formula  symmetry  case  functional  ρab (phonon-limited, 300 K) [μΩ-cm]  phonon-induced electrical resistivity in the c direction at room temperature [μΩ-cm]  electron-phonon coupling constant λ  electronic mean free path ℓ at room temperature [nm]  measured
ZrTaSi  P4/nmm  -  r2SCAN  11.32  37.20  0.233  12.07  -
ZrInAl2  P4/mmm  -  r2SCAN  16.41  14.15  0.550  6.915  -
TaTiZnGa  I-4m2  on the lattice of ZrTiZnGa  r2SCAN  23.01  70.66  0.489  4.626  -
Y3Rh2Ag  P4/mmm, #123  fixed Sc3Rh2Ag cell  PBEsol  14.14  18.34  0.360  8.343  -
TiNbGeC  P63mc, #186  -  r2SCAN  22.92  42.25  0.558  4.633  -
Ni2Ga2Sn  P-3m1, #164  -  r2SCAN  10.05  14.82  0.247  13.65  -
face-centered cubic Au  -  (111) biaxial strain, ε∥ = +3%, ε⊥ = 0  PBEsol  3.652  3.367  0.236  25.41  unstrained Au (Fm-3m): resistivity = 2.3 μΩ cm (298 K), resistivity = 2.35 μΩ cm (bulk), electron–phonon coupling constant = 0.13 (femtosecond pump-probe reflectivity)
CaCuGe  P-6m2, #187  fixed SrCuGe cell  PBEsol  15.84  59.27  0.453  6.619  -
Lu3N2  P-3m1  on the lattice of Sc3N2  r2SCAN  12.34  50.81  0.215  12.47  -
IrPtSn4  P4/mmm, #123  -  r2SCAN  9.613  11.30  0.239  20.38  -
ordered Mg1.5Cd0.5Cu  P4/mmm, #123  -  r2SCAN  4.704  5.001  0.286  20.66  -
D022 TiAl3  I4/mmm, #139  -  PBEsol  9.634  10.42  0.161  15.42  TiAl3 (I4/mmm): resistivity = 20 μΩ cm (film, approximate value)